Calculated properties

a free-standing (101) film of 8 cation layers cut from polar orthorhombic (Pca21) Hf0.5Zr0.5O2, polar axis c, Hf and Zr in alternate planes, with 3 H2O taken up on each face and 1 × (H⁺ taken off on the positive face and H⁺ added on the negative face) per 37 Å² cell by LDA on r2SCAN+rVV10 geometries (remark: not checked against measurements; sensitive to the arrangement of H) → vacuum level offset ΔE_vac (positive polar face minus negative polar face) -0.07 eV
wurtzite AlN (P63mc), Mg on Al's site next to Zn on Al's site, in its lowest form at each charge by HSE06 (remark: not checked against measurements) → change in defect formation energy at -1.5% volumetric strain under hydrostatic deformation, charge state 0 180 meV, change in defect formation energy at +1.5% volumetric strain under hydrostatic deformation, charge state 0 -181 meV, ΔE_form (-2% biaxial strain, (001) plane, q = 0) 407 meV, ΔE_form (+2% biaxial strain, (001) plane, q = 0) -476 meV, ΔE_form (-1% strain, uniaxial stress ∥ [100], q = 0, most stable orientation) 52 meV, ΔE_form (+1% strain, uniaxial stress ∥ [100], q = 0, most stable orientation) -116 meV
bare hexagonal La2O3(0001), Cl atom (in Cl2HSi; bonded to Si, and to La of the surface; one of 2 alike) of reacted SiHCl3 (split into Cl2HSi (on La and O) and Cl (on La)), coverage 0.83 per nm² by r2SCAN on r2SCAN+rVV10 geometries (remark: other products may be lower) → atoms-in-molecules (AIM) charge on Cl in the ground state -0.77 e, initial-state ΔBE(Cl 2p3/2) range across like atoms (max − min) 0.14 eV
α-cristobalite SiO2(101) with 4.9 single Si-OH groups per nm², reaction O-Ni(C5H5)* + H2S → O-Ni(SH)* + CpH (co-reactant's ligand exchange; following O-H* + NiCp2 → O-Ni(C5H5)* + CpH; the grafted Ni is bonded to one O of the surface), 1.63 nm² cell by HSE06-D3(BJ)//r2SCAN+rVV10 (remark: not checked against measurements; its electronic state is in doubt) → pre-reaction adsorption energy, negative when bound -0.39 eV
amorphous HfO2 on monolayer WSe2, Se vacancy (charge -2; 1.6 Å into the monolayer WSe2 from the interface; nearest its centre are W at 2.4 Å, W at 2.4 Å and W at 2.6 Å) in a stack by PBEsol on HSE06+D3(BJ) geometries (remark: atoms' shifts narrowly missed their lab check; one small model of the interface) → initial-state O 1s BE with the defect minus that without it, for one atom 4.2 Å from the defect center -0.19 eV
Ga2O3 (amorphous), Ga atom (bonded to 5 O; 3.73 Å from the defect) at interstitial H (charge +1; as a hydroxyl; nearest metals Ga at 2.4 Å, Ga at 2.5 Å, Ga at 2.7 Å, Ga at 3.0 Å and Ga at 3.5 Å) by HSE06 on r2SCAN geometries (remark: such values missed their lab check; a learned potential made the glass; includes a lasting rearrangement of the glass) → ⁷¹Ga QCC (C_Q) -26.6 MHz
slab model of the monoclinic ZrO2 (-111) surface (P21/c, free-standing, 6 cation layers), with 2 H2O taken up on each face, doped with 1 Ti for Zr per 44 Å² cell, dopants in the second cation layer by one-shot HSE06 on r2SCAN+rVV10 orbitals and geometries (remark: the same calculation in r2SCAN+rVV10 missed its lab check) → ΔE_seg(Ti) referenced to the slab centre (favourable if < 0) -0.004 eV per Ti
hydroxylated α-Al2O3(1-102), with 4.1 terminal OH and 4.1 bridging OH per nm², recoil ejection of Al(OH) from the surface, kick along the outward normal to the group Al(OH) as a whole, which has 5 Al-O bonds to the surface and whose Al lies 2.26 Å below the highest atom, 1.22 nm² cell at 0 K by r2SCAN → mean length of its Al-O bonds to the surface before the kick 1.97 angstrom, pre-kick Al-O bond length in the group 1.79 angstrom, pre-kick O-H bond length in the group 0.96 angstrom, total Bader charge of the group before recoil 1.71 e, Bader charge on the kicked Al atom before the kick 2.52 e, average Bader charge on the bonded O neighbours prior to recoil -1.64 e
interstitial H in amorphous In-Ga-Sn-Zn oxide (In:Ga:Sn:Zn = 2:1:1:2), 145-atom sample no. 6, Fermi level at the conduction band minimum, against ½H2 by DD-PBE0 (remark: a learned potential made the glass; not checked against measurements) → formation energy of the energetically most favourable site, charge +1 -1.19 eV, minimum E_form over sites (q = -1, non-hydride structures omitted at q = -1) 0.53 eV
WO3 (tungstia) (P21/c), strontium atom occupying a tungsten lattice site (Sr_W), with the pure elements as reservoirs by rev-vdW-DF2 with HSE06 band edges (remark: not converged with the cell's size; not checked against measurements) → formation energy with the Fermi level at midgap 5.97 eV, stable charge state q at midgap EF 0.00 e
amorphous phase of In-Ga-Zn-O with 3:2:1 cation stoichiometry, Ga atom (bonded to 5 O; 3.46 Å from the defect) at an O vacancy holding one H (charge +1; as H on metal; the missing O was bonded to 3 In and 1 Ga; nearest metals In at 2.1 Å, In at 2.3 Å, In at 2.3 Å, Ga at 2.4 Å and Ga at 3.7 Å) by LAK on r2SCAN geometries (remark: such values missed their lab check; a learned potential made the glass) → ⁷¹Ga QCC (C_Q) -28.2 MHz
elementary step Al(CH3)3* → Al(CH3)2* + CH3* on NiAl(110) (Al/Ni termination) precovered with 2.1 PF3 per nm², 0.94 nm² cell by rev-vdW-DF2 (remark: this method missed its lab check on clean surfaces' barriers) → activation energy from the adsorbed reactant 0.12 eV, transition-state level on the energy profile, with the gas-phase reactant as zero -0.75 eV, transition-state energy relative to that on the clean surface, both referenced to the gas phase 0.03 eV
Ir adatoms on Ir(100), 1.19 nm² cell by rev-vdW-DF2 (remark: not checked against measurements) → adsorbate formation energy averaged over the layer, 0.8 nm⁻², taking Ir(s) as the zero of energy for Ir 0.85 eV, adsorbate formation energy averaged over the layer, 13.4 nm⁻², taking Ir(s) as the zero of energy for Ir -0.03 eV
clean Al(111) surface, Al atom (in C2H6Al; bonded to 2 C, and to 2 Al of the surface) of the adsorbed product of the step AlHMe2 → AlMe2* + H*, coverage 0.91 per nm² by r2SCAN on r2SCAN+rVV10 geometries (remark: the product may have lower forms) → atoms-in-molecules (AIM) charge on Al in the ground state 1.62 e, Q_Bader of Al (final state, incl. core-hole charge) 0.55 e, change in adsorbate Bader electron population from the ground state to the core-hole state (overestimates electron transfer) 1.74
gaseous SiH(OMe)2, name: hydridodimethoxosilicon by binary-encounter-Bethe (BEB) theory on G0W0 levels//ωB97X-D3(BJ) (remark: this method missed its lab check) → peak electron-impact TICS 13.0 Å²
monoclinic zirconium(IV) oxide, titanium–fluorine defect pair (Ti_Zr–F_O), charge 0, spin 1/2, on the O site with 3 Zr at a mean 2.09 Å, about C1 symmetry, nucleus: Ti with 6 O at 2.03 to 2.27 Å and 1 F at 2.14 Å, part of the defect and with the most spin by HSE06 (remark: not checked against measurements) → ⁴⁷Ti QCC 53.2 MHz, asymmetry parameter η 0.68
(0001) face of β-Si3N4 bearing 6.0 NH2 and 6.0 NH per 100 Å², reaction N-H* + Al(iBu)3 → N-Al(iBu)2* + isobutane (first ligand exchange), 1.50 nm² cell by HSE06-D3(BJ)//r2SCAN+rVV10 with a ωB97M-V cluster correction (remark: r2SCAN+rVV10 missed its lab check on barriers) → activation energy from the adsorbed state 1.49 eV, saddle-point energy relative to the reactant asymptote -0.36 eV, reverse barrier from the adsorbed products 1.61 eV, overall barrier for reaction and desorption, taken as the largest uphill energy difference from any earlier to any later state 1.49 eV
Hf(NH2)F4* → Hf(NH)F4* + H* on Hf/N-terminated HfN(100) by harmonic transition-state theory on rev-vdW-DF2 (remark: this method missed its lab check on barriers) → log₁₀ of the forward rate constant kf (s⁻¹) at 200 °C 0.5, log₁₀ of the forward rate constant kf (s⁻¹) at 300 °C 2.6, log₁₀ of the forward rate constant kf (s⁻¹) at 400 °C 4.1, log10(k_rev/s⁻¹) at 300 °C, per site at unit coverages -1.4
an extra Cl atom in amorphous Ti35Si22N43, mean over cells, no tunneling by PBEsol + harmonic transition-state theory on rescaled r2SCAN geometries and vibrations (remark: not checked against measurements; a site's energy may be too low, if the glass itself settled; a most stable site has a host atom moved to another place, and a lower one may have been missed; mostly host atoms move at a saddle, so the prefactor is poor; the glass itself settled at a site, which makes this unsure; the chain of hops may not join up in DFT; for H in metallic glasses such barriers are mostly above the measured ones; a learned potential made the glass; may be off by several orders of magnitude) → log10 of the diffusion coefficient in m²/s at 25 °C -67.3, log10 of the diffusion coefficient in m²/s at 100 °C -55.2, log10 of the diffusion coefficient in m²/s at 400 °C -33.7
HfF4(-111), reaction Hf* + 4 F* + SiH4(g) → Hf vacancy + HfHF3(g) + SiH3F(g) at a top Hf atom (originally bonded to 6 F), 1.78 nm² cell by ωB97M-V//r2SCAN+rVV10 (remark: r2SCAN+rVV10 missed its lab check on which materials etch) → overall reaction energy per removed atom 3.85 eV
sphalerite-type GaN with Mg and W occupying 6.25% and 2.08% of the cation sublattice, respectively, stress-free, one quasi-random Ga44Mg3WN48 cell by r2SCAN (remark: not checked against measurements) → a 4.518 angstrom
the gas-phase ligand exchange Ir(CH2CHCHCH2)Cp + AlCl3 → Ir(CH2CHCHCH2)Cl + AlCpCl2 by ωB97M-V//ωB97X-D3(BJ) (remark: not checked against measurements) → ΔH_rxn at 298 K 165.2 kJ/mol, ΔGr at 1 bar and 100 °C 150.6 kJ/mol, ΔGr at 1 bar and 200 °C 147.1 kJ/mol, ΔGr at 1 bar and 300 °C 143.6 kJ/mol, ΔGr at 1 bar and 400 °C 140.3 kJ/mol
La,Y-codoped polar orthorhombic (Pca2_1) HfO2 with La on 3.12% and Y on 3.12% of the cation sites and compensating vacancies on 1.56% of the O sites, stress-free, one quasi-random Hf30LaYO63 cell by r2SCAN+rVV10 → volume/cation 33.55 Å3, average anion off-centering along the polar direction, relative to the fluorite sites 0.281 angstrom
indium interstitial near the heterointerface of an amorphous HfO2 film on amorphous In3GaZn2O8, 2.3 Å into the amorphous In3GaZn2O8 from interface 1, bonded to 5 O at charge +3, bonded to 1 In + 4 O at charge +1 by HISS (remark: one site in one model; the glass itself may hold the carrier; includes a wider rearrangement of the stack; the same calculation in HSE06 missed its lab check) → trap energy ET − EV for the +3/+1 transition, with respect to the a-In3GaZn2O8 valence band 2.96 eV
bixbyite diindium trioxide (Ia-3), vacancy–molybdenum defect pair (V_In–Mo_In), charge +1, spin 1/2, on the In site with 6 O at a mean 2.18 Å and the In site with 6 O at a mean 2.19 Å, about C1 symmetry, nucleus: In with 6 O at 2.11 to 2.27 Å, 2.22 Å from the atom with the most spin by DD-PBE0 on HSE06 geometries (remark: this charge is never the stable one) → spin density integrated over the atom's Voronoi cell -0.006 electrons
SiCl4 adsorbed on Si-terminated PtSi(011) (axes b < a < c) precovered with 3.8 CH3 per nm², 1.58 nm² cell by optB88-vdW//rev-vdW-DF2 (remark: the same calculation in rev-vdW-DF2 missed its lab check on clean surfaces) → adsorption energy (negative values indicate binding) -0.59 eV, E_ads − E_ads(clean surface), positive if weaker -0.08 eV
Si in place of C close to the boundary between the Al2O3 film and the 4H-SiC(0001) substrate, 3.2 Å into the 4H-SiC from interface 2, the C face, (000-1), of 4H-SiC against Al2O3, at a site bonded to 4 Si by HSE06 (remark: one site in one model; this method missed its lab check) → isotropic hyperfine coupling constant A_iso of the 29Si nucleus with the most spin density, charge state -1 -208.3 MHz
adlayer of MeCp on Si-terminated HfSi(210) (axes b < c < a), 2.14 nm² cell by optB88-vdW//rev-vdW-DF2 (remark: not checked against measurements; the surface itself rearranges) → integral formation energy per adsorbate at 3.7 nm⁻², CH4(g)/H2(g) references 5.43 eV
amorphous In-Zn-O with In:Zn = 1:3, Zn atom (bonded to 4 O; 3.51 Å from the defect) at an O vacancy (charge +2; the missing O was bonded to 4 Zn; nearest metals Zn at 2.2 Å, Zn at 2.4 Å, Zn at 2.5 Å, Zn at 2.8 Å and Zn at 3.5 Å) by HSE06 on r2SCAN geometries (remark: such values missed their lab check; a learned potential made the glass) → ⁶⁷Zn quadrupole coupling constant (C_Q) -15.9 MHz
Nb (columbium) (Im-3m), Pd_Nb at the 1/2⟨111⟩ screw dislocation, Burgers vector 1/2⟨111⟩, line along ⟨111⟩, one defect per 8.5 Å of line by r2SCAN on PBEsol geometries (remark: this method missed its lab check in other metals; only the best place tried, as it's hardly bound or is repelled) → defect–dislocation interaction energy, with attraction counted as positive -0.07 eV
CuAl2 (copper dialuminide) (I4/mcm), Cl randomly substituted for Al, 2.9 per 100 lattice sites, or 4% of the Al sites by LDA on PBEsol geometries (remark: many defects may have changed form on relaxing) → DOS at EF 0.32 states/(eV atom)
Si-H oxidation of SiH(OH)2-H by CH3COOOH(aq), 3 further explicit waters, etchant at 1 mol/L, multistep oxidation by DLPNO-CCSD(T)/CBS//B3LYP-D4 plus ωB97M-V/SMD solvation (remark: this method missed its lab check) → maximum Gibbs energy rise from the reactants or any minimum to a later transition state at 25 °C 96.8 kJ/mol, common logarithm of the transition-state theory (TST) rate per bond per second in 1 molar etchant at 25 °C -4.2